First-principles data

Al$_8$Mo$_3$ (C2/m), Mo-rich by 0.2 at.%, β = 101° / PBEsol + transition-state theory with r²SCAN vibrations (remark: the same calculation in r2SCAN missed its lab check on diffusion in compounds; a lower path may exist) / activation energy for net-transport (not tracer) diffusion of Mo along the b axis at 300 °C: 2.27 eV / log10 of the mass-transport (non-tracer) diffusion coefficient of Mo along the b axis in cm²/s at 100 °C: -35.9 / log10 of the mass-transport (non-tracer) diffusion coefficient of Mo along the b axis in cm²/s at 300 °C: -25.2 / log10 of the mass-transport (non-tracer) diffusion coefficient of Mo along the b axis in cm²/s at 400 °C: -22.3